Calculated properties

Task: estimate the DFT-r2SCAN result for the (010) surface of LiTiO(PO4) (Pnma) (ending in half a plane of Li over O).
Answer: computed E_g(surface) 3.30 eV

Q: What does r²SCAN+rVV10 give for a (010) slab of Mg(H2SO4)2(HSO4)2 (P21/c) (outermost layer 2 H (out of H2O), subsurface O (out of H2O) and O)?
A: The computed E_g(surface) is 6.63 eV.

Task: estimate the r²SCAN+U result for the (001) surface of SrFe2(P2O7)2 (P-1) (ending in half a plane of SrFe over O).
Answer: computed E_g(surface) 1.84 eV

Q: What does r²SCAN+rVV10 give for a (0001) slab of Sr2CaBi2 (P-3m1) (outermost layer Sr, subsurface Bi)?
A: The computed E_g(surface) is 0.53 eV.